We ran vdW-DF-C09 on a neutral In-on-Ga antisite defect in CuPt-ordered InGaAs₂ (space group R3m) (periodic cell with 28 atoms) and found that its calculated energy gap between occupied and unoccupied states is 0.000 eV.

When Bi substituting for Mo (next to 6 S) in MoSeS (space group P-3m1) (8.33% Bi) is calculated with hybrid DFT (HSE06) (remark: doubtful: a missing or small moment may come from starting with too little spin, or none), the calculated energy gap between occupied and unoccupied states is 0.000 eV, the net μ_spin per cell is 0.000 Bohr magnetons and the maximum spin magnetic moment on a single atom is 0.000 Bohr magnetons.

When a neutral O-site vacancy in Sb₂OTe₂ (space group C2/m) (periodic cell with 30 atoms) is calculated with DFT (r2SCAN), the calculated energy gap between occupied and unoccupied states is 0.000 eV.

When K₂NbBiO₆ (space group Fm3̄m) is calculated with HSE06@PBE, the calculated energy gap between occupied and unoccupied states is 1.779 eV.

We ran HSE06@PBE on the neutral H interstitial in rocksalt SrS (periodic cell with 32 atoms) and found that its calculated energy gap between occupied and unoccupied states is 1.496 eV, its net μ_spin per cell is 1 Bohr magnetons and its maximum spin magnetic moment on a single atom is 0.146 Bohr magnetons.

We ran DFT (r2SCAN) on Ge on the Sb site (next to 3 Al and 1 Ga) in Ga₂AlAsSb₂ (space group P3m1) (sublattice concentration 1/8) and found that its calculated energy gap between occupied and unoccupied states is 0.000 eV.

We ran DFT-LDA on Sb substituting for S in a sheet of HfS2 (12.5% Sb) and found that its calculated energy gap between occupied and unoccupied states is 0.000 eV.

When a neutral Fe-site vacancy in grattarolaite (Fe₃PO₇) (space group R3m) (periodic cell with 33 atoms) is calculated with DFT (PBE) (remark: not the ground state; doubtful), the calculated energy gap between occupied and unoccupied states is 0.000 eV.

When a neutral Sc vacancy in Sc3AlIn2N6 (space group P31m) (36-atom cell) is calculated with hybrid DFT (HSE06), the calculated energy gap between occupied and unoccupied states is 0.659 eV, the net μ_spin per cell is 3 Bohr magnetons and the maximum spin magnetic moment on a single atom is 0.586 Bohr magnetons.

When a neutral Al-on-Ga antisite defect (site 1 of 2) in InGa₂AlSb₄ (space group P1) (periodic cell with 32 atoms) is calculated with DFT-LDA, the calculated energy gap between occupied and unoccupied states is 0.037 eV.

We ran SCAN on hexagonal-diamond Ge (space group P63/mmc) (under +2.4% of biaxial strain in the (0001) plane) and found that its calculated energy gap between occupied and unoccupied states is 0.000 eV.

We ran PBE+D3(BJ) on Sc on the Zr site (site 2 of 2) in Zr₂TiS₃Se₃ (space group P3m1) (sublattice concentration 1/8) and found that its calculated energy gap between occupied and unoccupied states is 0.000 eV.

We ran PBE+D2 on In₂Ga₄As₅Sb (space group Cm) and found that its calculated energy gap between occupied and unoccupied states is 0.017 eV.

When SnGe₇Si₄ (space group P3m1) is calculated with SCAN, the calculated energy gap between occupied and unoccupied states is 0.000 eV.

We ran SCAN on a neutral W-site vacancy in WMoSeTe₃ (space group P3m1) (periodic cell with 24 atoms) and found that its calculated energy gap between occupied and unoccupied states is 0.000 eV.

We ran DFT-LDA on S on the Ge site in SiGe (space group P3m1) (sublattice concentration 1/18) and found that its calculated energy gap between occupied and unoccupied states is 0.000 eV.

When Ga on the Hg site (site 1 of 3) in HgS (space group P6₃mc) (16.7% Ga doping) is calculated with r2SCAN+D3(BJ), the calculated energy gap between occupied and unoccupied states is 0.000 eV.

We ran PBE0 on a neutral K-site vacancy in K₂TaNbO₆ (space group P4/mmm) (periodic cell with 30 atoms) and found that its calculated energy gap between occupied and unoccupied states is 0.000 eV.

When Si substituting for Ga (site 5 of 8) in Ga8Se5S3 (space group P3m1) (12.5% Si) is calculated with hybrid DFT (HSE06), the calculated energy gap between occupied and unoccupied states is 0.000 eV.

We ran DFT-LDA on I on the Se site (next to 3 Sn) in ZrSn₃Se₈ (space group P3̄m1) (6.25% I doping) and found that its calculated energy gap between occupied and unoccupied states is 0.000 eV.

When Te on the P site in Zn₂PBr (space group P3m1) (sublattice concentration 1/9) is calculated with LDA+U, the calculated energy gap between occupied and unoccupied states is 0.000 eV.

When Te substituting for S (next to 6 Cd) in MgCd3S4 (space group P21/m) (1 in 16) is calculated with DFT (PBEsol), the calculated energy gap between occupied and unoccupied states is 0.108 eV.

We ran rev-vdW-DF2 on Si on the Ga site in CuGaI₄ (space group C2/m) (16.7% Si doping) and found that its calculated energy gap between occupied and unoccupied states is 0.000 eV.

When Sn on the B site (3-fold site) in alpha-BiB₃O₆ (sublattice concentration 1/12) is calculated with PBE0, the calculated energy gap between occupied and unoccupied states is 2.652 eV, the net μ_spin per cell is 1 Bohr magnetons and the maximum spin magnetic moment on a single atom is 0.086 Bohr magnetons.

When a neutral O-site vacancy (site 2 of 4) in TaNbO₅ (space group Cm) (periodic cell with 28 atoms) is calculated with HSE06@PBE (remark: doubtful), the calculated energy gap between occupied and unoccupied states is 1.788 eV.

We ran DFT (PBE) on Zn on the Ag site in AgCuS (space group Pnma) (sublattice concentration 1/8) and found that its calculated energy gap between occupied and unoccupied states is 0.000 eV.

When Pt on the Ru site in marcasite-type RuSb₂ (sublattice concentration 1/8) is calculated with hybrid DFT (HSE06), the calculated energy gap between occupied and unoccupied states is 0.149 eV.

When Se on the As site in In₄Sb₃As (space group P4̄3m) (sublattice concentration 1/4) is calculated with optB88-vdW, the calculated energy gap between occupied and unoccupied states is 0.000 eV.

When N substituting for O (next to 2 Mg and 2 Ti) in MgZrTiO5 (space group Amm2) (5% N) is calculated with PBE0, the calculated energy gap between occupied and unoccupied states is 3.212 eV, the net μ_spin per cell is 1 Bohr magnetons and the maximum spin magnetic moment on a single atom is 0.551 Bohr magnetons.

When the neutral F interstitial in Cd₂Hg₃Se₂Te₃ (space group Cm) (periodic cell with 30 atoms) is calculated with RPBE, the calculated energy gap between occupied and unoccupied states is 0.000 eV.

When B on the Si site in SnSiO₄ (space group Cmmm) (sublattice concentration 1/4) is calculated with DFT (PBE), the calculated energy gap between occupied and unoccupied states is 0.000 eV.

We ran DFT (r2SCAN) on Ge on the P site (site 2 of 5) in In₇N₂P₅ (space group Cm) (20% Ge doping) and found that its calculated energy gap between occupied and unoccupied states is 0.000 eV.